Computed values

r2SCAN+rVV10 gives the (11-20) Cs3OBr surface (space group P6_3/mmc, hexagonal) a γ_surf of 0.21 J/m^2.
r²SCAN gives GaFeMn (space group P3m1, trigonal) a compression modulus of 139 GPa.
HSE predicts that Cr7P6O24 (space group P-1, triclinic) has a magnetization M of 0.00 μB/atom.
r²SCAN gives Ga2Ag2Te3S (space group C2, monoclinic) a magnetization M of 0.00 μB/atom.